{"compound": "InGaZnO4", "space_group": "R3m", "system": "(11-20) surface, 5.0 Å film", "method": "HSE06@PBE", "calculated band gap [eV]": 2.6, "experiment": "bulk InGaZnO4 (R-3m): band gap = 3.5 eV (single crystal)"}
{"compound": "trigonal Zn5BeO6", "space_group": "P31m, no. 157", "method": "DFT (PBE)", "calculated band gap [eV]": 1.2}
{"compound": "L12 PtNi3", "method": "AM05", "calculated band gap [eV]": 0.0}
{"compound": "rhombohedral AlScLu2O6", "space_group": "R3, no. 146", "method": "DFT-LDA", "calculated band gap [eV]": 4.3}
{"compound": "trigonal lithium zirconium nitride", "space_group": "P-3m1, no. 164", "method": "revPBE", "calculated band gap [eV]": 1.8}
{"compound": "monoclinic NbCrSe4", "space_group": "P2/m, no. 10", "system": "two-dimensional crystal, 1L nanosheet", "method": "DFT (PBE)", "calculated band gap [eV]": 0.0}
{"compound": "tetragonal Ge2CO2", "space_group": "I-4m2, no. 119", "system": "two-dimensional crystal, thickness of 2 layers", "method": "LAK", "calculated band gap [eV]": 2.3}
{"compound": "(101)-oriented tetragonal InKTe2 surface", "space_group": "I4/mcm, no. 140", "system": "d_slab = 8.5 Å", "method": "HSE06@PBE", "calculated band gap [eV]": 2.1}